formula, symmetry, theory, result
PtAgGa2, Pmc21, SevenNet-l3i5 (machine-learned potential), "Hill shear modulus 20.03 GPa; E_Hill 55.91 GPa; maximum phonon frequency at Γ (simulation cell) 210.4 1/cm; Hill-averaged Poisson ratio 0.396; speed of sound (longitudinal, polycrystalline) 3.354 km/s; aggregate shear-wave velocity VS 1.392 km/s"
RuHf2Si2, P4/mbm, MACE-MPA-0 (machine-learned potential), Hill shear modulus 76.60 GPa; E_Hill 200.1 GPa; elastic stiffness coefficient c11 229.7 GPa; elastic stiffness coefficient c12 163.9 GPa; elastic stiffness coefficient c13 134.7 GPa; elastic stiffness coefficient c33 227.9 GPa
AlCu6Ti3, Amm2, PET-OMat-S (machine-learned potential), Hill shear modulus 43.03 GPa; E_Hill 116.2 GPa; Hill-averaged Poisson ratio 0.351
Cs2Ga2AsPO, Cm, SevenNet-l3i5 (machine-learned potential), "Hill shear modulus 9.71 GPa; E_Hill 24.85 GPa; maximum phonon frequency at Γ (simulation cell) 493.6 1/cm; energy of mixing ΔE_mix (reference states: Cs2Ga2As2O and Cs2Ga2P2O, both in space group C2/m) -4.451 meV atom⁻¹; Hill-averaged Poisson ratio 0.280; speed of sound (longitudinal, polycrystalline) 2.637 km/s"
Ga2InTe3, C2/m, PET-OMAD-S+D3(BJ) (machine-learned potential), Hill shear modulus 16.32 GPa; E_Hill 41.67 GPa; Hill-averaged Poisson ratio 0.277
B8C4SeS3, C2, MACE-MPA-0 (machine-learned potential), "Hill shear modulus 123.2 GPa; E_Hill 306.4 GPa; maximum phonon frequency at Γ (simulation cell) 777.5 1/cm; energy of mixing ΔE_mix (reference states: B2CS and B2CSe, both in space group I-42d) 6.706 meV atom⁻¹; Hill-averaged Poisson ratio 0.244; speed of sound (longitudinal, polycrystalline) 10.37 km/s"
CoRh, P4mm, PET-OMat-S (machine-learned potential), Hill shear modulus 112.3 GPa; E_Hill 265.3 GPa; elastic stiffness coefficient c11 298.5 GPa; elastic stiffness coefficient c12 9.61 GPa; elastic stiffness coefficient c13 99.27 GPa; elastic stiffness coefficient c33 236.7 GPa
Al4Ti2Hf, I4/mmm, PET-OMAD-S (machine-learned potential), Hill shear modulus 64.43 GPa; E_Hill 160.0 GPa; elastic stiffness coefficient c11 186.5 GPa; elastic stiffness coefficient c12 87.43 GPa; elastic stiffness coefficient c13 63.51 GPa; elastic stiffness coefficient c33 142.8 GPa
Fe4ZrSiGe, Cmmm, MACE-MPA-0 (machine-learned potential), "Hill shear modulus 62.81 GPa; E_Hill 166.9 GPa; maximum phonon frequency at Γ (simulation cell) 370.4 1/cm; energy of mixing ΔE_mix (reference states: ZrFe4Si2 and ZrFe4Ge2, both in space group P42/mnm) 1.820 meV atom⁻¹; Hill-averaged Poisson ratio 0.328; speed of sound (longitudinal, polycrystalline) 5.737 km/s"
Li2RaGeSe4, I-42m, PET-MAD-S 1.6 (machine-learned potential), Hill shear modulus 15.48 GPa; E_Hill 41.12 GPa; elastic stiffness coefficient c11 57.59 GPa; elastic stiffness coefficient c12 30.16 GPa; elastic stiffness coefficient c13 32.56 GPa; elastic stiffness coefficient c33 53.69 GPa
V6HfGe6, P6/mmm, PET-MAD-S 1.6 (machine-learned potential), Hill shear modulus 107.8 GPa; E_Hill 261.4 GPa; elastic stiffness coefficient c11 319.9 GPa; elastic stiffness coefficient c12 112.6 GPa; elastic stiffness coefficient c13 63.41 GPa; elastic stiffness coefficient c33 262.9 GPa
BaSrSH2, C2/m, PET-MAD-S 1.6 (machine-learned potential), "Hill shear modulus 30.63 GPa; E_Hill 73.56 GPa; maximum phonon frequency at Γ (simulation cell) 906.2 1/cm; energy of mixing ΔE_mix (reference states: Ba2SH2 and Sr2SH2, both in space group P-3m1) 11.42 meV atom⁻¹; Hill-averaged Poisson ratio 0.201; speed of sound (longitudinal, polycrystalline) 4.701 km/s"
ordered Ba0.5Sr0.5In2P2, P2/m, PET-MAD-S 1.6 (machine-learned potential), "Hill shear modulus 32.62 GPa; E_Hill 81.09 GPa; maximum phonon frequency at Γ (simulation cell) 302.6 1/cm; energy of mixing ΔE_mix (reference states: SrIn2P2 and BaIn2P2, both in space group R-3m) 4.635 meV atom⁻¹; Hill-averaged Poisson ratio 0.243; speed of sound (longitudinal, polycrystalline) 4.421 km/s"
ScSbO4, Cmmm, MACE-MPA-0 (machine-learned potential), "Hill shear modulus 84.12 GPa; E_Hill 214.9 GPa; Hill-averaged Poisson ratio 0.278; speed of sound (longitudinal, polycrystalline) 7.252 km/s; aggregate shear-wave velocity VS 4.024 km/s; Debye temperature ΘD from the average sound velocity 578.3 K"
Sc5CuSe6S2, R3m, PET-MAD-S 1.6 (machine-learned potential), "Hill shear modulus 22.63 GPa; E_Hill 60.84 GPa; maximum phonon frequency at Γ (simulation cell) 348.1 1/cm; energy of mixing ΔE_mix (reference states: Sc5CuS8 and Sc5CuSe8, both in space group F-43m) 2.071 meV atom⁻¹; Hill-averaged Poisson ratio 0.344; speed of sound (longitudinal, polycrystalline) 4.782 km/s"
ZrRhAs, Pnma, PET-OMAD-S (machine-learned potential), Hill shear modulus 81.02 GPa; E_Hill 211.2 GPa; Hill-averaged Poisson ratio 0.303